Computed values

GaVHf [I4/mmm, No. 139]
functional: r2SCAN meta-GGA
modulus of rigidity (G): 74.7 GPa
Young's modulus of elasticity: 188 GPa
negative ratio of transverse to axial strain: 0.26
density ρ: 9.70 g/cc
bulk modulus B: 130 GPa
Ranganathan–Ostoja-Starzewski anisotropy index: 2.5

NiHf₆Sb₂ [P6̄2m, No. 189]
functional: r2SCAN meta-GGA
DOS(E_F): 0.54 per eV per atom